Computed values

HSE06-D3(BJ)//r²SCAN+rVV10 predicts that the etch step (*O)2SiF2 + HF(g) + HF(g) → (*O)SiF3 + *OH + HF(g) (HF breaking the Si-O back bond, with a second HF as the proton's relay; once the site has reacted with 2 HF) on α-quartz SiO2(0001), fully dehydroxylated, Si–O–Si bridged (cell area 1.44 nm²) (remark: not checked against measurements; a better way to the gas may need less) has a desorption energy of the gaseous product of 0.33 eV. r²SCAN+rVV10 predicts that the reaction Si-N-H* + Ti(NMe2)4 → Si-N-Ti(NMe2)3* + HNMe2 (next cycle's ligand exchange; following N-H* + SiCl4 → N-SiCl3* + HCl and then N-SiCl3* + NH3 → N-SiCl2(NH2)* + HCl and then N-SiCl2(NH2)* + NH3 → N-SiCl(NH2)2* + HCl and then N-SiCl(NH2)2* + NH3 → N-Si(NH2)3* + HCl; the grafted Si is bonded to one NH of the surface) on NH2/NH-terminated β-Si3N4(0001) (6.0 and 6.0 nm⁻², respectively) (cell area 1.50 nm²) (remark: not checked against measurements; includes a rearrangement after desorption) has a desorption energy of the gaseous product of -0.15 eV.